Formula & Theory & Remark & Dissociation energy D_0 [eV] \\
\hline
the gas-phase dissociation Zr(iPr)Cl3⁺ → ZrCl3⁺ + iPr & ωB97M-V//ωB97X-D3(BJ) & not checked against measurements & 2.05 \\